Compound	Symmetry	System	Theory	Electronic DOS in a window of about ±0.4 eV centered on the Fermi energy [states/eV per atom]	Near-E_F spin polarization [%]	net μ_spin per cell [μ_B]	Largest on-site spin moment [μ_B]
NiCa₆As₂	P6̄2m, hexagonal	neutral V_Ca (11-fold site), calculated in a cell of 27 atoms	r2SCAN+rVV10	0.316	-2.54	1.958	0.229